OH-terminated m-ZrO2(-111) (4.5 bridging OH nm⁻²), surface Zr atom (bonded to 6 O, and to N of the adsorbate; 1.6 Å below the adsorbate-free surface's top heavy atom) beside intact adsorbed NH3, surface concentration Γ = 0.75 nm⁻²; r²SCAN+rVV10 (remark: a bond of the surface opens); smallest bond length d(Zr–O) 2.06 Å; longest Zr–O bond 2.29 Å; bond length between surface Zr and adsorbate N 2.40 Å